DFT results

compound	space group	case	method	remark	result	experiment
Al3Ta	No. 139	(2 1 1)-oriented surface, outer planes as cut: Al/Al/Ta/Al at depths of 0.0/0.4/0.8/1.3 Å, axes: 3.8 × 3.8 × 8.6 Å	RPBE//rev-vdW-DF2	not checked against measurements	work function 4.37 eV	Al3Ta (phase not stated): work function = 3 eV (1500 K, approximate)
PtAl2	No. 225	(1 1 1)-oriented surface, outer planes as cut: Al/Pt/Al/Al at depths of 0.0/0.9/1.7/3.4 Å	r²SCAN+rVV10//rev-vdW-DF2	not checked against measurements	work function 4.25 eV	-
Cu	No. 225	(4 0 1)-oriented surface, non-reconstructed, misoriented from the (100) plane	RPBE on rescaled PBEsol geometries	not checked against measurements	work function 4.19 eV	Cu (Fm-3m): work function = 4.48 eV (clean surface)
S-modified Co(0001) (adatom coverage 0.25 ML)	-	-	r²SCAN+rVV10	the added element's arrangement is assumed	work function 5.56 eV	-
NbSi2	No. 181	(0001)-oriented surface	r²SCAN+rVV10//rev-vdW-DF2	not checked against measurements	work function 4.15 eV	NbSi2 (P6222): work function = 4.18 eV (298 K)
Rh	Fm-3m	(5 -1 1) surface, unreconstructed, vicinal to (100)	LDA on rescaled PBEsol geometries	not checked against measurements	work function 5.29 eV	-
Ir	No. 225	(1 0 0)-oriented surface, reconstruction not included	RPBE on rescaled PBEsol geometries	not checked against measurements	work function 5.42 eV	Ir (fcc, Fm-3m): work function = 5.67 eV ((100) face, field emission retarding potential)
VAl3	I4/mmm	(001) surface, D022 structure, 16.5 Å slab, relaxed in the 1×1 cell, cut between atomic planes 2.06 Å apart, with Al outermost on one side and V and Al on the other	r2SCAN meta-GGA	r2SCAN probably overstates the clean faces' magnetism	work function (on the side cut with Al outermost) 4.20 eV; work function (on the side cut with V and Al outermost) 4.38 eV	-